First-principles data

formula & case & theory & remark & result \\
\hline
Co native oxide surface model: wurtzite CoO(0001), 5.7 OH/nm², all bridging & reaction HfCl4 → HfCl3* + Cl* at a full inhibitor layer of 3-hexyne (bound by hexyne + H* → C6H11*; 2.8 per nm²), less one molecule per cell,, 1.40 nm² supercell & r2SCAN+rVV10 & - & r‡(Hf–O) for the reacting atoms 1.98 Å; r‡(Cl–Co) for the reacting atoms 2.32 Å; r‡(Hf–Cl) for the reacting atoms 3.36 Å \\
bare W(110) & reaction [C2H5O]* + HfCl4 → Cl* + [C2H5O]HfCl3 at a full inhibitor layer of (3-aminopropyl)triethoxysilane (bound by APTES → SiC7H18NO2* + C2H5O*; 1.3 per nm²), 1.48 nm² cell & r2SCAN+rVV10 & the reference layer relaxed to a lower form & r‡(Hf–O) for the reacting atoms 3.11 Å; r‡(Hf–Cl) for the reacting atoms 2.37 Å; r‡(Cl–W) for the reacting atoms 3.11 Å \\
bare Ru(0001) & reaction [C6H5O]* + Hf(NMe2)4 → NMe2* + [C6H5O]Hf(NMe2)3* (Hf(NMe2)4 = tetrakis(dimethylamido)hafnium) at a full inhibitor layer of phenol (bound by phenol → C6H5O* + ½ H2; 2.5 per nm²), 1.57 nm² cell & r2SCAN+rVV10 & an unconfirmed saddle & r‡(Hf–O) for the reacting atoms 2.12 Å; r‡(Hf–N) for the reacting atoms 3.15 Å; r‡(N–Ru) for the reacting atoms 2.10 Å \\
amorphous HfO2 with 6.7 OH per nm² & reaction HfCl4 → HfCl3* + Cl* at a full inhibitor layer of hexafluoroacetylacetone (enol) (bound by Hhfac + OH* → C5HO2F6* + H2O; 2.5 per nm²), less one molecule per cell,, 1.19 nm² cell & r2SCAN+rVV10 & one patch of a glass that a learned potential made; the reference layer relaxed to a lower form & r‡(Hf–O) for the reacting atoms 2.17 Å; TS Cl···Hf distance, shorter reacting contact 2.55 Å; longer reacting Cl-Hf distance at the transition state 3.53 Å \\